Computed values

CoFe2Ni2 (I4mm, #107); r²SCAN; DOS within ~0.2 eV of E_F: 0.696 states/eV per atom; spin polarization near E_F: -60.03 %; highest spin moment of any atom: 2.759 μ_B
Fe2PdPt (Cmmm, #65), 2 GPa; GGA-PBEsol; DOS within ~0.2 eV of E_F: 0.635 states/eV per atom; average Fermi velocity: 4.435 10⁵ m/s; spin polarization near E_F: -43.52 %; highest spin moment of any atom: 2.828 μ_B
AlAs5B4 (Fmm2, #42); PBE+D3(BJ); DOS within ~0.2 eV of E_F: 0.243 states/eV per atom
gamma′-Fe2NNi2; LDA; DOS within ~0.2 eV of E_F: 1.178 states/eV per atom; spin polarization near E_F: -44.47 %; highest spin moment of any atom: 2.098 μ_B
MoNbS4, atomically thin sheet, -0.75% in-plane uniaxial strain perpendicular to the shortest lattice vector; r²SCAN; DOS within ~0.2 eV of E_F: 0.438 states/eV per atom
TaReS4 (P-6m2), at 1 GPa; GGA-PBE; DOS within ~0.2 eV of E_F: 0.738 states/eV per atom
CuGdInO4 (I4mm, #107), 6 GPa; LAK (remark: doubtful); DOS within ~0.2 eV of E_F: 0.098 states/eV per atom; spin polarization near E_F: -10.26 %
AuInO2 (P4mm, #99), keeping the AuGaO2 lattice; PBE+D3(BJ); DOS within ~0.2 eV of E_F: 0.667 states/eV per atom; average Fermi velocity: 2.137 10⁵ m/s
CoIrNiSi6 (I4mm, #107); PW91; DOS within ~0.2 eV of E_F: 0.281 states/eV per atom
Si2Sn (I4_1/amd, #141); LDA (remark: doubtful); DOS within ~0.2 eV of E_F: 0.329 states/eV per atom
MoO2 (P-3m1, #164); rev-vdW-DF2; DOS within ~0.2 eV of E_F: 0.530 states/eV per atom; average Fermi velocity: 3.231 10⁵ m/s; total-energy difference E − E_Fd-3m: -18.57 meV per atom
B2 AlNi, -3% equibiaxial strain in (110), other strain components zero; MS2; DOS within ~0.2 eV of E_F: 0.388 states/eV per atom; average Fermi velocity: 7.295 10⁵ m/s; strain energy: 28.34 meV per atom; average in-plane stress (σ_xx + σ_yy)/2 (tensile > 0): -15.37 GPa
Hf2MoCN2 (P3m1), -1% biaxial strain in the (0001) plane; r²SCAN; DOS within ~0.2 eV of E_F: 0.326 states/eV per atom
Co2RuSi4Zr (Pm, #6), 8 GPa; GGA-PBE; DOS within ~0.2 eV of E_F: 0.478 states/eV per atom
AuCuSn2 (Pnnm, #58), uniaxially strained by -1% along [010]; r²SCAN; DOS within ~0.2 eV of E_F: 0.304 states/eV per atom
CrMnP2S6 (C2, #5), biaxially strained by +1.5% in the (001) plane; LDA (remark: doubtful: the average over energy may be far from the value at the Fermi level itself, and can even change the other way); DOS within ~0.2 eV of E_F: 0.230 states/eV per atom; spin polarization near E_F: -83.23 %
Ni3Pd (C2/m, #12); revPBE; DOS within ~0.2 eV of E_F: 1.670 states/eV per atom; spin polarization near E_F: -80.29 %; highest spin moment of any atom: 0.746 μ_B
Cs2TlMnF6 (Fm-3m); revPBE; DOS within ~0.2 eV of E_F: 0.349 states/eV per atom; spin polarization near E_F: 100 %; highest spin moment of any atom: 3.342 μ_B
Fe3Co2Ni (Cmmm), +1.5% biaxial strain in the (010) plane, other dimensions held; GGA-PBE; DOS within ~0.2 eV of E_F: 1.010 states/eV per atom; spin polarization near E_F: -71.85 %; highest spin moment of any atom: 2.788 μ_B; strain energy: 6.169 meV per atom; average in-plane stress (σ_xx + σ_yy)/2 (tensile > 0): 5.870 GPa
Ge2PbSn (P-4m2, #115); GGA-PBEsol (remark: doubtful); DOS within ~0.2 eV of E_F: 0.112 states/eV per atom
τ-AlMn (P4/mmm); GGA-PBE; DOS within ~0.2 eV of E_F: 0.540 states/eV per atom; average Fermi velocity: 4.629 10⁵ m/s; spin polarization near E_F: -39.57 %; shear modulus (VRH average): 83.28 GPa; VRH-averaged elastic modulus E: 206.2 GPa; single-crystal elastic constant C11: 286.1 GPa
AlAsGaN (P3m1, #156), biaxially strained by -2% in the (0001) plane; GGA-PBE; DOS within ~0.2 eV of E_F: 0.136 states/eV per atom; strain energy: 8.126 meV per atom; average in-plane stress (σ_xx + σ_yy)/2 (tensile > 0): -3.929 GPa
FeSe, atomically thin sheet; PW91 (remark: doubtful); DOS within ~0.2 eV of E_F: 0.696 states/eV per atom
BaO3Re (P6_3mc, #186); vdW-DF-C09; DOS within ~0.2 eV of E_F: 0.476 states/eV per atom